First-principles data

| Compound | Symmetry | Method | Formation energy [eV per atom] |
|---|---|---|---|
| carbon dioxide (CO₂) | C2 | r2SCAN | -0.9 |